DFT results

Compound & Case & Method & Remark & Result \\
\hline
amorphous In-Ga-Zn-O (In:Ga:Zn = 2:1:3) & O atom (bonded to 2 In and 1 Ga; 2.94 Å from the defect) at an O vacancy holding one H (charge -1; as H on metal; the missing O was bonded to 3 In and 1 Zn; nearest metals In at 2.0 Å, Zn at 2.4 Å, In at 2.4 Å, In at 2.5 Å and Zn at 2.9 Å) & LAK on r2SCAN geometries & such values missed their lab check; a learned potential made the glass; metals trap two of the electrons, and in HSE06 such forms are almost never as stable as charge +1; includes a lasting rearrangement of the glass & ¹⁷O C_Q 4.90 MHz \\
a-InGaZnO$_4$ model prepared by cooling at 270 K/ps & O atom (bonded to 1 In and 2 Ga; 3.90 Å from the defect) at an O vacancy with one H 3.5 Å away (charge -1; as H on metal; the missing O was bonded to 1 In and 3 Zn; the metals nearest to the vacant site are In at 1.6 Å, In at 1.8 Å, Zn at 2.0 Å, Zn at 3.6 Å and In at 3.9 Å) & r2SCAN & such values missed their lab check; a learned potential made the glass; metals trap two of the electrons, and in HSE06 such forms are almost never as stable as charge +1; includes a lasting rearrangement of the glass & ¹⁷O C_Q 5.34 MHz; η (EFG) 0.83 \\